DFT results

| Crystal | Symmetry | Method | Result |
|---|---|---|---|
| Rb2LiIrF6 | Fm-3m | r2SCAN | Rb 4p electron count per atom (filled states) 6.0; barycentre of the filled part of the Rb 4p band referenced to the valence band edge E_v -9.60 eV; Ir 5d electron count per atom (filled states) 7.0; barycentre of the filled part of the Ir 5d band referenced to the valence band edge E_v -1.84 eV; F 2p electron count per atom (filled states) 5.7; barycentre of the filled part of the F 2p band referenced to the valence band edge E_v -4.71 eV |
| CaSbO₅As | P2₁2₁2₁ | r2SCAN | Sb 5s electron count per atom (filled states) 1.5; barycentre of the filled part of the Sb 5s band referenced to the valence band edge E_v -5.47 eV; Sb 5p electron count per atom (filled states) 1.5; barycentre of the filled part of the Sb 5p band referenced to the valence band edge E_v -3.33 eV; As 4s electron count per atom (filled states) 0.5; barycentre of the filled part of the As 4s band referenced to the valence band edge E_v -9.15 eV |
| Li₄Er₃TmS₈ (lithium erbium thulium sulfide) | R3̄m | r2SCAN | Er 5d electron count per atom (filled states) 1.9; Tm 5d electron count per atom (filled states) 1.8; S 3p electron count per atom (filled states) 4.9; barycentre of the filled part of the S 3p band referenced to the valence band edge E_v -1.84 eV |
| CuSb2 | Pnnm | r2SCAN | Cu 3d electron count per atom (filled states) 9.7; band center ε_3d − E_F of occupied Cu states -3.79 eV; Sb 5s electron count per atom (filled states) 1.8; band center ε_5s − E_F of occupied Sb states -9.23 eV; Sb 5p electron count per atom (filled states) 3.4; band center ε_5p − E_F of occupied Sb states -3.15 eV |
| Cs₂Sb₄O₇ | P1̄ | r2SCAN | O 2p electron count per atom (filled states) 5.1; barycentre of the filled part of the O 2p band referenced to the valence band edge E_v -2.78 eV |
| intermetallic La₃Zn₇Ga₄ | C2/m | r2SCAN | La 5d electron count per atom (filled states) 2.6; band center ε_5d − E_F of occupied La states -2.39 eV; La 4f electron count per atom (filled states) 0.2; band center ε_4f − E_F of occupied La states -1.52 eV; Zn 3d electron count per atom (filled states) 9.9; band center ε_3d − E_F of occupied Zn states -7.47 eV |
| Ta₁₂O₃₃As | C2 | r2SCAN | O 2p electron count per atom (filled states) 4.9; band center ε_2p − E_F of occupied O states -2.52 eV |
| Cu₂InF₆ (copper indium fluoride) | P1̄ | r2SCAN+U | F 2p electron count per atom (filled states) 5.6; barycentre of the filled part of the F 2p band referenced to the valence band edge E_v -5.73 eV |
| Sr₂Pd₃PtSi₄ (strontium palladium platinum silicide) | P4̄m2 | r2SCAN | Pd 4d electron count per atom (filled states) 9.3; band center ε_4d − E_F of occupied Pd states -3.95 eV; Pt 5d electron count per atom (filled states) 9.0; band center ε_5d − E_F of occupied Pt states -4.09 eV; Si 3p electron count per atom (filled states) 3.0; band center ε_3p − E_F of occupied Si states -3.32 eV |
| intermetallic La₂Pd₄AuSn₃ | P4̄m2 | r2SCAN | Au 5d electron count per atom (filled states) 9.7; band center ε_5d − E_F of occupied Au states -4.48 eV; Sn 5s electron count per atom (filled states) 1.4; band center ε_5s − E_F of occupied Sn states -7.70 eV; Sn 5p electron count per atom (filled states) 2.8; band center ε_5p − E_F of occupied Sn states -2.76 eV |
| Na₃Ti₂VTe₆ (sodium titanium vanadium telluride) | C2/m | r2SCAN+rVV10 | Ti 3d electron count per atom (filled states) 2.7; barycentre of the filled part of the Ti 3d band referenced to the valence band edge E_v -2.17 eV; V 3d electron count per atom (filled states) 3.8; barycentre of the filled part of the V 3d band referenced to the valence band edge E_v -1.15 eV; Te 5s electron count per atom (filled states) 1.8; barycentre of the filled part of the Te 5s band referenced to the valence band edge E_v -11.18 eV |
| intermetallic RhPd₂Al₃ | P3̄m1 | r2SCAN | Rh 4d electron count per atom (filled states) 8.6; band center ε_4d − E_F of occupied Rh states -3.07 eV; Pd 4d electron count per atom (filled states) 9.3; band center ε_4d − E_F of occupied Pd states -4.28 eV; Al 3p electron count per atom (filled states) 2.1; band center ε_3p − E_F of occupied Al states -4.49 eV |
| Rb4U3Se10 | I4/mmm | r2SCAN+rVV10 | Rb 4p electron count per atom (filled states) 6.0; band center ε_4p − E_F of occupied Rb states -10.39 eV; U 6d electron count per atom (filled states) 2.8; U 5f electron count per atom (filled states) 2.9; band center ε_5f − E_F of occupied U states -0.88 eV; Se 4p electron count per atom (filled states) 4.4 |
| intermetallic Ca₂Pd₄GaSn₃ | P4̄m2 | r2SCAN | Sn 5s electron count per atom (filled states) 1.5; band center ε_5s − E_F of occupied Sn states -7.68 eV; Sn 5p electron count per atom (filled states) 3.0; band center ε_5p − E_F of occupied Sn states -2.89 eV |
| intermetallic YCdZn | P6̄2m | r2SCAN | Y 4d electron count per atom (filled states) 2.6; band center ε_4d − E_F of occupied Y states -1.65 eV; Cd 4d electron count per atom (filled states) 9.9; band center ε_4d − E_F of occupied Cd states -9.01 eV; Zn 3d electron count per atom (filled states) 9.9; band center ε_3d − E_F of occupied Zn states -7.26 eV |
| HfCl₃ (hafnium chloride) | P6₃/mcm | r2SCAN+rVV10 | Hf 5d electron count per atom (filled states) 2.4; band center ε_5d − E_F of occupied Hf states -5.17 eV; Cl 3p electron count per atom (filled states) 5.3; band center ε_3p − E_F of occupied Cl states -6.20 eV |